DFT results

Calculations on SnBa2Ge (space group #38) ((001) biaxial strain, ε∥ = +2.25%, ε⊥ = 0) with optB88-vdW yield a density of states within about 0.2 eV of the Fermi level of 0.397 states/eV per atom, a mean Fermi velocity of 3.527 10⁵ m/s, an energy relative to the unstrained cell of 8.026 meV/atom and a mean in-plane stress, positive in tension of 1.480 GPa.
Calculations on ZnCd3Hg2Se4Te2 (space group Cm) with MACE-MPA-0 (machine-learned potential) yield a formation energy of -0.46 eV/atom.
Calculations on SrBa2As2 (space group #164) with hybrid DFT (HSE06) yield a theoretical band gap of 0.98 eV.
With r²SCAN+SOC, we obtain for Zr2Ti2SnSb (space group I4mm) a density of states within about 0.2 eV of the Fermi level of 0.780 states/eV per atom.